[r²SCAN+rVV10] single Mg_ad on Si(111) with all top-layer Si atoms singly H-terminated: nearest-neighbor H distance at the lowest-energy site = 3.31 Å, adatom height at the lowest-energy site, relative to the outermost atom of the clean surface = 2.48 Å, Bader charge in the ground-state adsorption site = 0.07 e, adatom spin moment magnitude (Hirshfeld) at the preferred adsorption site = 0.00 μB
[r²SCAN on HSE06 geometries] anatase TiO2, Co atom occupying a Ti lattice site (Co_Ti), charge +1, spin 1, about Cs symmetry, nucleus: O with 1 Co at 1.80 Å and 2 Ti at 2.20 to 2.40 Å, 1.8 Å from the atom with the most spin (remark: a lower, rearranged state exists): eQV_zz/h at the ¹⁷O nucleus = -7.32 MHz, integrated spin magnetization in the atom's Voronoi volume = 0.769 electrons
[rev-vdW-DF2] Zr in place of one Al atom 4.1 Å below the Al/Co-terminated CoAl(110) surface: Δz of Zr from the topmost clean-surface atoms (positive outward) = -4.07 Å, displacement Δr of Zr from its nominal lattice site = 0.06 Å, Zr–Co nearest-neighbour distance = 2.51 Å, Zr–Al nearest-neighbour distance = 2.88 Å, QTAIM charge of Zr = 1.23 e, largest host-lattice atomic displacement u_max = 0.13 Å
[DFT-HSE06] 4H-SiC, defect pair of a Cl atom occupying a C lattice site and a vanadium atom occupying a Si lattice site, 4H polytype, charge -1, spin 3/2, on the hexagonal site of C and the hexagonal site of Si, about Cs symmetry, nucleus: C with 4 Si at 1.87 to 1.90 Å, 3.3 Å from the atom with the most spin, mean of 2 alike: principal ¹³C hyperfine coupling constant of smallest magnitude = 4.46 MHz, ¹³C hyperfine tensor eigenvalue with the second-largest absolute value = 4.50 MHz, ¹³C hyperfine tensor eigenvalue with the largest absolute value = 7.70 MHz, core polarisation term of the ¹³C isotropic HFCC = -0.47 MHz
[PBEsol ΔSCF on r²SCAN+rVV10 geometries] bare Ti(0001), Cl atom (bonded to 3 Ti of the surface) of reacted SiMe3Cl (split into C3H7Si (on Ti), 2 × H (on Ti) and Cl (on Ti)), coverage 0.84 per nm² (remark: not checked against measurements; other products may be lower): core-level Cl 2p3/2 binding-energy shift (relative to Cl bonded to Si in gaseous SiMe3Cl, after adding the adsorbate-free surface's work function) = -1.23 eV
[DFT-PBEsol] bulk diffusion of Ru in Ir (remark: the same calculation in r2SCAN missed its lab check; not relaxed in its magnetic state): Ru_Ir–V_Ir pair migration barrier = 3.00 eV
[r²SCAN+rVV10] fluorinated (001) surface of monoclinic HfO2 with a bridging F coverage of 7.6 nm⁻², surface O atom (bonded to 2 Hf, and to Si of the adsorbate; 0.4 Å below the adsorbate-free surface's top heavy atom) beside intact adsorbed SiF4, surface coverage 0.95 nm⁻² (remark: one of several forms of this termination; the surface is metastable, as it has a lower form; at best metastable, as a reacted form is lower): O–Hf bond length = 2.08 Å, substrate–adsorbate bond distance d(O–Si) = 1.66 Å
[RPBE + transition-state theory with a kT/h prefactor] a Ge dangling bond (backed by two Ge and one Si) near the interface of SiO2 on relaxed Si0.25Ge0.75(001), 0.5 Å into the Si0.25Ge0.75 from interface 2, total charge 0, reaction: Ge-H + HF → Ge-F + H2 (remark: one path at one site in one model; not checked against measurements): log₁₀ of the forward reaction rate (s⁻¹) including zero-point energy at 125 °C = -4.3, log₁₀ of the forward reaction rate (s⁻¹) including zero-point energy at 400 °C = 2.9
[r²SCAN+rVV10] F/NH-terminated β-Si3N4(0001) (6.0 F/nm², 6.0 NH/nm²), ligand transfer F* + In(CH3)3 → CH3* + InF(CH3)2, which hands CH3 to a top Si atom (originally bonded to 3 N and 1 F), 1.50 nm² slab cell: zero-point correction to the activation barrier from the adsorbed state = 0.04 eV, ZPE(TS) − ZPE(separated reactants) = 0.08 eV, ΔZPE of adsorption before reaction = 0.04 eV, ZPVE correction to ΔE_rxn (separated products relative to separated reactants) = 0.04 eV
[PBEsol on HSE06 geometries] alpha-Al2O3 [R-3c], C on O's site next to Y on Al's site, charge 0, spin 1, about C1 symmetry, nucleus: O with 4 Al at 1.85 to 1.97 Å, 2.65 Å from the atom with the most spin: isotropic part of the ¹⁷O hyperfine tensor = -14.3 MHz, ¹⁷O anisotropic hfi parameter (A∥ − a)/2 = -4.11 MHz, eQV_zz/h at the ¹⁷O nucleus = 2.02 MHz, integrated spin magnetization in the atom's Voronoi volume = 0.053 electrons
[DD-r²SCAN] HfZrO4 [No. 7], Ta–H complex (Ta_Hf–H_i), total magnetization (μB): 0 for q = +2, 1 for q = +1 (remark: one charge is never the lowest (negative U); the pair isn't bound at some charges; such values missed their lab check): reorganisation energy λ for q = +2, starting at the q = +1 equilibrium geometry = 1.00 eV, Huang–Rhys factor for lattice relaxation after the charge-state change +1 → +2, evaluated in charge state +2 = 18, 1D effective phonon energy ħΩ, charge +2, +2/+1 CCD = 47 meV, reorganisation energy λ for q = +1, starting at the q = +2 equilibrium geometry = 0.93 eV, Huang–Rhys factor for lattice relaxation after the charge-state change +2 → +1, evaluated in charge state +1 = 18, 1D effective phonon energy ħΩ, charge +1, +2/+1 CCD = 45 meV
[LAK ΔSCF on r²SCAN geometries] non-crystalline In–Ga–Zn oxide with [In]:[Ga]:[Zn] = 3:1:1, Ga atom (neighbours O at 1.80, 1.82, 1.82 and 1.92 Å; nearest metal In at 2.95 Å), quenched structure 7, no defects (remark: not checked against measurements; a learned potential made the glass): Ga 2p core-level binding energy shift relative to the Ga average in the defect-free film = 0.19 eV
[r²SCAN+rVV10] fluorinated monoclinic ZrO2(001), with 7.5 bridging F per nm², etch step HF(g) → F (on 1 Zr) + H (on 1 O) (HF splitting its H-F bond, starting over Zr and O), A_cell = 1.07 nm²: vacuum-referenced highest occupied eigenvalue of the slab prior to the step = -8.13 eV, energy of the lowest unoccupied state of the initial slab, referenced to vacuum = -3.71 eV, Δμ_z per cell (surface with adsorbed products − initial surface, z pointing out of the surface) = -0.03 e Å
[ωB97X-D3(BJ)] intermediate of the gas-phase ligand exchange Ni(Me-amd)2 + AlH3 → NiH(Me-amd) + AlH2(Me-amd), singlet, with both the old and the new bonds; Me-amd: N,N'-dimethylacetamidinate (remark: spin-contaminated): S − S(separated reactants) at 298 K and 1 bar = -180.9 J/(mol K), additional inter-reactant Ni–Al bond distance = 2.46 Å, Mayer bond order for the additional inter-reactant Ni-Al bond = 0.34, q_Hirshfeld (first reactant fragment) = 0.13 e
[HSE06 ΔSCF] SiO2 on the (0001) and (000-1) surfaces of 4H-SiC, C atom (bonded to 1 Cl at 1.77 Å and 3 Si at 1.87 to 1.88 Å; bonded to the added Cl; 1.0 Å into the 4H-SiC from the interface at the C face (000-1) of 4H-SiC) at a C dangling bond (backed by three Si) with added Cl (charge 0; 0.1 Å into the 4H-SiC from the interface at the C face (000-1) of 4H-SiC) in a stack (remark: atoms' shifts narrowly missed their lab check; one small model of the interface): C 1s core-level shift relative to the mean binding energy inside defect-free 4H-SiC = 1.46 eV
[harmonic transition-state theory on r²SCAN+rVV10//rev-vdW-DF2] reaction MoO(PhEt)* → Mo(PhEt)* + O* on Mo(321) precovered with 13.2 O per nm², 1.67 nm² cell, PhEt: ethylbenzene (remark: the same calculation in rev-vdW-DF2 missed its lab check on clean surfaces' barriers; the layer has a lower arrangement that the search missed; the barrier may be too high, as the path starts above the reactants' lowest state; may be too fast, as any rise to the separated fragments isn't counted): log10 of the forward rate coefficient in s⁻¹ at 200 °C = -8.1, log10 of the forward rate coefficient in s⁻¹ at 300 °C = -4.4, log10 of the forward rate coefficient in s⁻¹ at 400 °C = -1.8